Calculated properties

Within DFT (r2SCAN), Ti2AlC MAX phase (space group P63/mmc) (-1% uniaxial strain along [0001]) is found to have a mean lateral strain ε_lat of 0.166 %.
PdIn₅ (space group P4/mmm) (ε_[110] = +1.5%, uniaxial) was studied in DFT (r2SCAN), where its mean lateral strain ε_lat equals -0.550 %.
Within hybrid DFT (HSE06), AlB₄N₅ (space group I4̄) (ε_[001] = +1.5%, uniaxial) is found to have a mean lateral strain ε_lat of -0.352 %.
Te₃As₄ (space group R3̄m) (ε_[0001] = -1.5%, uniaxial) was studied in r2SCAN+D3(BJ), where its mean lateral strain ε_lat equals 0.294 %.
Within DFT (r2SCAN), Sc5Ag4Zn (space group P4/mmm) (-3% uniaxial strain along [110]) is found to have a mean lateral strain ε_lat of 0.991 %.
Within hybrid DFT (HSE06), chalcopyrite-type ZnGeP₂ (ε_[110] = +3%, uniaxial) is found to have a mean lateral strain ε_lat of -0.687 %.
Nb₂GeSe₂ (space group R3̄m) (ε_[11̄00] = -3.6%, uniaxial) was studied in r2SCAN+D3(BJ), where its mean lateral strain ε_lat equals 1.158 %.
Within hybrid DFT (HSE06), Na₃GaI₄ (space group I4/mmm) (ε_[110] = +3%, uniaxial) is found to have a mean lateral strain ε_lat of -0.865 %.
Within DFT (r2SCAN), TiSiC2 (space group P63mc) (+0.75% uniaxial strain along [11-20]) is found to have a mean lateral strain ε_lat of -0.174 %.
Within hybrid DFT (HSE06), CsOsF₆ (space group R3̄m) (ε_[11̄00] = -0.5%, uniaxial) is found to have a mean lateral strain ε_lat of 0.171 %.
CeCoSi (space group P4/nmm) (-0.75% uniaxial strain along [001]) was studied in DFT (PBEsol), where its mean lateral strain ε_lat equals 0.244 %.
4H-SnS₂ (ε_[112̄0] = +1%, uniaxial) was studied in HSE06+D3, where its mean lateral strain ε_lat equals -0.238 %.
FePd₅Sb (space group P4/mmm) (ε_[110] = -0.75%, uniaxial) was studied in DFT (PBEsol), where its mean lateral strain ε_lat equals 0.242 %.
YPd₅Al₄ (space group P4/mmm) (ε_[100] = +1.5%, uniaxial) was studied in DFT (r2SCAN) (remark: doubtful: the k-mesh, or the interpolation on it, may be too coarse), where its mean lateral strain ε_lat equals -0.517 %.
Within DFT (r2SCAN), IrAlO₄ (space group I4₁md) (ε_[110] = -2%, uniaxial) is found to have a mean lateral strain ε_lat of 0.752 %.
Zr₂Co₂Sn (space group P4/mbm) (ε_[001] = +3%, uniaxial) was studied in DFT (r2SCAN), where its mean lateral strain ε_lat equals -1.080 %.
Within DFT (r2SCAN), Co2Ga3 (space group P-3m1) (+1% uniaxial strain along [0001]) is found to have a mean lateral strain ε_lat of -0.217 %.
NbSi₂O₆ (space group P3̄1m) (ε_[0001] = -0.75%, uniaxial) was studied in DFT (r2SCAN), where its mean lateral strain ε_lat equals 0.184 %.
Within DFT (r2SCAN), In₅AlP₅Sb (space group P3m1) (ε_[11̄00] = +1%, uniaxial) is found to have a mean lateral strain ε_lat of -0.297 %.
Within DFT (PBEsol), MnSn₂ (space group I4/mcm) (ε_[001] = +2.4%, uniaxial) is found to have a mean lateral strain ε_lat of -0.488 %.
Within hybrid DFT (HSE06), Ge₃Si₃N₈ (space group R3) (ε_[0001] = +1.5%, uniaxial) is found to have a mean lateral strain ε_lat of -0.282 %.
Within DFT (r2SCAN), Sr4Zr3O10 (space group I4/mmm) (+2% uniaxial strain along [110]) is found to have a mean lateral strain ε_lat of -0.541 %.
Ga₅Al₂As₅Sb₂ (space group R3m) (ε_[0001] = +1.5%, uniaxial) was studied in DFT (r2SCAN), where its mean lateral strain ε_lat equals -0.270 %.
Within HSE06+D3, rhombohedral Bi₂Se₃ (ε_[11̄00] = -1.5%, uniaxial) is found to have a mean lateral strain ε_lat of 0.476 %.
Within DFT (r2SCAN), RuAl₂ (space group I4/mmm) (ε_[110] = +1%, uniaxial) is found to have a mean lateral strain ε_lat of -0.217 %.
Sr₂Pd₃ZnGe₄ (space group P4̄m2) (ε_[001] = +0.5%, uniaxial) was studied in DFT (r2SCAN), where its mean lateral strain ε_lat equals -0.192 %.
MAX-phase Ti₂GaN (ε_[11̄00] = -0.8%, uniaxial) was studied in DFT (r2SCAN), where its mean lateral strain ε_lat equals 0.178 %.
Within DFT (PBEsol), SrCuMnGe₂ (space group I4̄m2) (ε_[001] = +3%, uniaxial) is found to have a mean lateral strain ε_lat of -0.922 %.
Within DFT (r2SCAN), PdNiInSn (space group P4mm) (ε_[001] = -3.6%, uniaxial) is found to have a mean lateral strain ε_lat of 1.520 %.
Ba₃Ta₂CrO₉ (space group P3̄m1) (ε_[0001] = -1%, uniaxial) was studied in DFT (r2SCAN), where its mean lateral strain ε_lat equals 0.253 %.
Within r2SCAN+rVV10, NbSn₂S₅Se (space group P3m1) (ε_[112̄0] = -1.5%, uniaxial) is found to have a mean lateral strain ε_lat of 0.381 %.
tetragonal scheelite BiVO4 (space group I41/a) (-2% uniaxial strain along [001]) was studied in hybrid DFT (HSE06), where its mean lateral strain ε_lat equals 0.613 %.